TaCrC2 (P4/mmm), (110) facet, t_film = 10.8 Å
functional: r2SCAN+SOC
theoretical VBM–CBM gap: 0.00 eV